Simulation summary

ZnIr4Ca2P3 [#115]; SG4; density of states N(E) averaged over approximately EF ± 0.4 eV: 0.401 states/eV per atom
FeCr3Mo2 [#166], W(Mo), 1 in 8; HSE06 hybrid DFT; density of states N(E) averaged over approximately EF ± 0.4 eV: 0.747 states/eV per atom
W3Mo3Ni2 [P4mm]; TASK; density of states N(E) averaged over approximately EF ± 0.4 eV: 0.781 states/eV per atom
ordered TaW0.5Mo0.5P2 [#187], neutral V(Ta), 32-atom cell; r2SCAN+D3(BJ) (remark: doubtful: the average over energy may be far from the value at the Fermi level itself, and can even change the other way); density of states N(E) averaged over approximately EF ± 0.4 eV: 0.385 states/eV per atom
AlLa2Mg [#123], neutral Mg(Al), 32-atom cell; DFT (PBEsol); density of states N(E) averaged over approximately EF ± 0.4 eV: 0.850 states/eV per atom
La4GeAsS2 [#10]; optPBE-vdW; density of states N(E) averaged over approximately EF ± 0.4 eV: 0.322 states/eV per atom
δ-MoN [#186], Ge(Mo) (site 1 of 2), 1 in 16; HSE06 hybrid DFT; density of states N(E) averaged over approximately EF ± 0.4 eV: 0.325 states/eV per atom
MoTiSiC3 [#156], neutral Mo(Ti) (site 1 of 2), 48-atom cell; HSE06 hybrid DFT; density of states N(E) averaged over approximately EF ± 0.4 eV: 0.258 states/eV per atom